DFT results

MgSnGe2O6 (R3, No. 146), two-dimensional structure, 3 ML
functional: vdW-DF2
remark: doubtful
ionisation energy: 5.38 eV

Mg2Cd2STe3 (Cm)
functional: PET-OMAD-S+D3(BJ) (machine-learned potential)
bulk elastic modulus: 45 GPa

Cr2CoC (Pnma), (100) surface, 7.7 Å film
functional: DFT-LDA
magnetic moment: 0.11 μB per atom

Ag5In3 (P3m1, No. 156), neutral silver vacancy (site 1 of 5), 32-atom cell, Ag-rich growth conditions
functional: GGA-PBEsol
energy of formation: 0.65 eV

Ta3Ir5 (Cmmm), neutral Ir vacancy (site 3 of 3), 32-atom cell
functional: HSE
electronic DOS in a window of about ±0.4 eV centered on the Fermi energy: 0.471 states/eV per atom

Al6C3N2 (R-3m, No. 166), silicon on the aluminum site (next to 1 C and 3 N), 1 in every 24 substituted
functional: r²SCAN
remark: doubtful
total spin magnetic moment of the cell: 0.125 μB
maximum spin magnetic moment on a single atom: 0.004 μB

TiIrAl2 (I-4m2)
functional: MS-B86bl
remark: doubtful: it includes the strain energy of another functional's geometry
formation energy per atom: -0.67 eV atom⁻¹

Sc2Ru3Ni (R-3m, No. 166), hafnium on the scandium site, 1 in every 8 substituted
functional: GGA-PBEsol
electronic DOS in a window of about ±0.4 eV centered on the Fermi energy: 0.867 states/eV per atom

KF (Pm-3m, No. 221), (110) face, 6.7 Å thick
functional: LAK
EA: 0.44 eV

ω-Ti, substitutional germanium (14-fold site), 1 in every 36 substituted
functional: r2SCAN+D3(BJ)-ATM
electronic DOS in a window of about ±0.4 eV centered on the Fermi energy: 0.989 states/eV per atom

Ba2SrCaTe4 (P2/m)
functional: MACE-MPA-0 (machine-learned potential)
isotropic shear modulus μ (Hill approximation): 20.54 GPa
VRH-averaged elastic modulus E: 51.03 GPa
Hill-averaged Poisson ratio: 0.242
polycrystalline P-wave velocity: 3.554 km s⁻¹
S-wave velocity of the polycrystalline material: 2.073 km s⁻¹
Debye temperature from elastic constants: 200.8 K

AuCu7 (Fm-3m, No. 225), neutral gold-on-copper antisite defect (next to 12 Cu), periodic cell with 32 atoms
functional: optB86b-vdW
remark: doubtful
electronic DOS in a window of about ±0.4 eV centered on the Fermi energy: 0.302 states/eV per atom

ScPdCuSn (F-43m, No. 216), (110) face, 9.1 Å thick
functional: BLYP
work function φ: 3.47 eV

CaAgRhH6 (F-43m, No. 216), manganese on the rhodium site, 1 in every 4 substituted
functional: DFT-LDA
total spin magnetic moment of the cell: 2 μB
maximum spin magnetic moment on a single atom: 1.807 μB

Ag2MnSnBr6 (R-3, No. 148)
functional: PET-OMat-S (machine-learned potential)
volume per atom: 29.4 Å3/atom

Sn5HgSe6 (C2/m, No. 12), neutral tin vacancy (site 1 of 3), periodic cell with 36 atoms
functional: GAM
electronic DOS in a window of about ±0.4 eV centered on the Fermi energy: 0.343 states/eV per atom